DFT results

LAO (P3m1, no. 156) / DFT (PBEsol) / CBM effective mass 0.38 mₑ
aluminium tantalate (I-4m2, no. 119), under biaxial strain of -1% in the (001) plane / GW (G0W0@PBE) / calculated lowest direct band-gap energy E_dir 4.119 eV